oxidative attack of peracetic acid on the Ge–Si bond of GeH2(SiH3)–SiH3 (a cluster mimicking SiGe) in aqueous medium, 3 additional explicit water molecules, 1 M etchant, single-step oxidation by r²SCAN-D4/SMD//B3LYP-D4 (remark: this method missed its lab check; ωB97M-V's barriers for Ge and SiGe are far above those from measured etch rates) => Gibbs free energy barrier at 25 °C (largest rise from the reactants or any preceding minimum) 70.9 kJ mol⁻¹, log10(k_Eyring/s⁻¹) per bond at 25 °C with 1 mol/L etchant 0.4
the aqueous cleavage of the P-O bond of [PH(O)(OH)-OPH(O)2]⁻ by water, 3 further explicit waters, in pure water, direct path with no adduct by ωB97M-V/SMD//B3LYP-D4 (remark: this method missed its lab check) => Gibbs free energy barrier at 25 °C (largest rise from the reactants or any preceding minimum) 93.3 kJ mol⁻¹, log10 k (Eyring, per bond, k in s⁻¹, 25 °C, pure water) -3.6
cleavage of the Si-O bond in the hydrogen silsesquioxane model cluster SiH(OH)2-OSiH3 by aqueous H3PO4, 3 additional explicit water molecules, 1 M etchant, associative mechanism, second alternative to the lowest pathway found by ωB97M-V/C-PCM//B3LYP-D4 (remark: this method missed its lab check) => Gibbs free energy barrier at 25 °C (largest rise from the reactants or any preceding minimum) 73.9 kJ mol⁻¹
wet chemical oxidation of the Ge-Si bond in SiGe (cluster model Ge(SiH3)(OH)2-SiH3) by aqueous H2O2, 1 further explicit water, etchant at 1 mol/L, multistep oxidation by DLPNO-CCSD(T)/CBS//B3LYP-D4 plus ωB97M-V/SMD solvation (remark: this method missed its lab check; ωB97M-V's barriers for Ge and SiGe are far above those from measured etch rates) => Gibbs free energy barrier at 25 °C (largest rise from the reactants or any preceding minimum) 106.4 kJ mol⁻¹, log10(k_Eyring/s⁻¹) per bond at 25 °C with 1 mol/L etchant -5.8
Si–Ge scission by OH⁻(aq) in SiGe underneath its native oxide (cluster model: Si(OSiH3)(GeH3)2-GeH3), 3 extra explicit H2O, [etchant] = 1 M, associative pathway by ωB97M-V/SMD//B3LYP-D4 (remark: this method missed its lab check; rough, as its top isn't a saddle; ωB97M-V's barriers for Ge and SiGe are far above those from measured etch rates) => Gibbs free energy barrier at 25 °C (largest rise from the reactants or any preceding minimum) 34.5 kJ mol⁻¹, log10(k_Eyring/s⁻¹) per bond at 25 °C with 1 mol/L etchant 6.8
oxidation of the Si–H bond in the SiGe cluster model Si(GeH3)3–H by H2O2 in aqueous solution, 1 M etchant, +3 explicit H2O, multi-step oxidation by ωB97M-V/C-PCM//B3LYP-D4 (remark: this method missed its lab check) => Gibbs free energy barrier at 25 °C (largest rise from the reactants or any preceding minimum) 150.1 kJ mol⁻¹, log10(k_Eyring/s⁻¹) per bond at 25 °C with 1 mol/L etchant -13.5
the aqueous cleavage of the Nb-O bond of NbO(OH)2-ONbO(OH)2 (a cluster model of Nb2O5) by F⁻, 3 further explicit waters, etchant at 1 mol/L, an alternative to the lowest path found, a path on which the metal first binds the new group by r²SCAN-D4/SMD//B3LYP-D4 (remark: this method missed its lab check; the metal has fewer neighbors than in many solids, so may react far more easily than its film; the metal may hold too few waters; ωB97M-V's barriers on metals are below measured ones; forms with a further bridge, which can be much lower, were left out) => Gibbs free energy barrier at 25 °C (largest rise from the reactants or any preceding minimum) 49.0 kJ mol⁻¹
aqueous cleavage of the Si-O bond of Si(OH)3-OAs(OH)2 (a cluster model of arsenic-doped oxide) by F⁻, 3 extra explicit H2O, [etchant] = 1 M, associative pathway by PBE0-D3(BJ)/SMD//B3LYP-D4 (remark: this method missed its lab check) => Gibbs free energy barrier at 25 °C (largest rise from the reactants or any preceding minimum) 44.4 kJ mol⁻¹, log10(k_Eyring/s⁻¹) per bond at 25 °C with 1 mol/L etchant 5.0
the aqueous cleavage of the Si-N bond of Si(NHSiH3)2F-NHSiH3 (a cluster model of silicon nitride) by two HF, 3 further explicit waters, etchant at 1 mol/L, its parts already together, associative path by LC-ωPBE-D3(BJ)/SMD//B3LYP-D4 (remark: this method missed its lab check; ωB97M-V's Si-N barriers are far below those from measured etch rates) => Gibbs free energy barrier at 25 °C (largest rise from the reactants or any preceding minimum) 50.7 kJ mol⁻¹, log₁₀(k_TST/s⁻¹) per bond (25 °C, [preassociated etchant] = 1 M) 3.9
HCl-mediated Ga–O bond scission in [Ga(OH)3–OSi(OH)3]⁻ (Ga silicate cluster model) in water, 3 extra explicit H2O, [preassociated etchant] = 1 M, via initial coordination of the entering group to the metal by ωB97M-V/C-PCM//B3LYP-D4 (remark: this method missed its lab check; the metal has fewer neighbors than in many solids, so may react far more easily than its film; the metal may hold too few waters; ωB97M-V's barriers on metals are below measured ones; forms with a further bridge, which can be much lower, were left out) => Gibbs free energy barrier at 25 °C (largest rise from the reactants or any preceding minimum) 39.3 kJ mol⁻¹, log₁₀(k_TST/s⁻¹) per bond (25 °C, [preassociated etchant] = 1 M) 5.9
Si–Cl cleavage reaction of SiCl2(OH)-Cl with OH⁻ in water, 3 extra explicit H2O, [etchant] = 1 M, associative pathway by r²SCAN-D4/SMD//B3LYP-D4 (remark: this method missed its lab check) => Gibbs free energy barrier at 25 °C (largest rise from the reactants or any preceding minimum) 69.5 kJ mol⁻¹, log10(k_Eyring/s⁻¹) per bond at 25 °C with 1 mol/L etchant 0.6
reaction of the OH⁻ anion with Si(GeH3)2(OH)–GeH3 (model compound for SiGe) that cleaves the Si–Ge linkage in water, 3 extra explicit H2O, [etchant] = 1 M, associative pathway by PBE0-D3(BJ)/SMD//B3LYP-D4 (remark: this method missed its lab check; ωB97M-V's barriers for Ge and SiGe are far above those from measured etch rates) => Gibbs free energy barrier at 25 °C (largest rise from the reactants or any preceding minimum) 65.6 kJ mol⁻¹, log10(k_Eyring/s⁻¹) per bond at 25 °C with 1 mol/L etchant 1.3
the aqueous cleavage of the Si-Cl bond of Si(OH)3-Cl by HF2⁻, 3 further explicit waters, etchant at 1 mol/L, associative path by PBE0-D3(BJ)/SMD//B3LYP-D4 (remark: this method missed its lab check) => Gibbs free energy barrier at 25 °C (largest rise from the reactants or any preceding minimum) 34.4 kJ mol⁻¹, log10(k_Eyring/s⁻¹) per bond at 25 °C with 1 mol/L etchant 6.8
Si-O cleavage by HF(aq) in SiH(SiH3)2-OH (cluster model of Si), 3 extra explicit H2O, [etchant] = 1 M, associative pathway by ωB97M-V/SMD//B3LYP-D4 (remark: this method missed its lab check) => Gibbs free energy barrier at 25 °C (largest rise from the reactants or any preceding minimum) 59.3 kJ mol⁻¹, log10(k_Eyring/s⁻¹) per bond at 25 °C with 1 mol/L etchant 2.4, log10 of the bimolecular Eyring rate constant per bond (L mol⁻¹ s⁻¹, 25 °C, dilute limit) 2.4
the aqueous cleavage of the Si-N bond of Si(OSiH3)3-NHSiH3 (a cluster model of silicon oxynitride) by HF with H3O⁺, 3 further explicit waters, etchant at 1 mol/L, its parts already together, associative path by ωB97M-V/SMD//B3LYP-D4 (remark: this method missed its lab check; ωB97M-V's Si-N barriers are far below those from measured etch rates) => Gibbs free energy barrier at 25 °C (largest rise from the reactants or any preceding minimum) 34.5 kJ mol⁻¹, log₁₀(k_TST/s⁻¹) per bond (25 °C, [preassociated etchant] = 1 M) 6.8
the aqueous cleavage of the Si-O bond of Si(CH3)(OH)2-OSiH3 (a cluster model of a low-k organosilicate) by water (helped by H2SO4), 3 further explicit waters, etchant at 1 mol/L, its parts already together, associative path by r²SCAN-D4/SMD//B3LYP-D4 (remark: this method missed its lab check) => Gibbs free energy barrier at 25 °C (largest rise from the reactants or any preceding minimum) 74.3 kJ mol⁻¹, log₁₀(k_TST/s⁻¹) per bond (25 °C, [preassociated etchant] = 1 M) -0.2